Formula & Method & Result \\
\hline
monolayer MoSSe stacked on monolayer Mo$_{0.5}$W$_{0.5}$Se$_{2}$ & r²SCAN+rVV10 with HSE06 band edges & conduction band offset of MoSSe with respect to Mo$_{0.5}$W$_{0.5}$Se$_{2}$ 0.0177 eV \\
MgCl2 on WTeS & r²SCAN+rVV10 with HSE06 band edges & conduction band offset of MgCl$_{2}$ with respect to WTeS 2.63 eV \\